Simulation summary

ordered AlP<sub>0.6</sub>As<sub>0.4</sub> (R3m) (biaxially strained by +4.5% in the (0001) plane) was studied in DFT-PBEsol, where its lattice parameter a equals 4.104 Å, its cell length c equals 47.00 Å, its crystallographic density D<sub>x</sub> equals 2.744 g/cc, its mean distance to the closest neighbouring atom equals 2.409 Å, its shortest P–X distance (X in the first shell) equals 2.373 Å and its distance from P to its farthest first-shell neighbor equals 2.467 Å. Within DFT-PBE, alpha-K<sub>2</sub>CO<sub>3</sub> (P6<sub>3</sub>/mmc) is found to have a lattice parameter a of 5.787 Å, a cell length c of 7.135 Å, a crystallographic density D<sub>x</sub> of 2.218 g/cc, a mean distance to the closest neighbouring atom of 1.807 Å, a shortest K–X distance (X in the first shell) of 2.707 Å and a distance from K to its farthest first-shell neighbor of 2.917 Å. In experiments on it, a = 5.7, c = 7.31 Å (α, 823 K). In experiments on K2CO3 (P21/c), the density is 2428 kg/m³ (293 K).